ordered In₀.₂₅Al₀.₇₅N (Cm) by the RPA on the bulk modulus (on r2SCAN's orbitals) => RPA bulk modulus 185 GPa
ScCdIn₂ (P4/mmm) by the RPA on the bulk modulus (on r2SCAN's orbitals) => RPA bulk modulus 72.4 GPa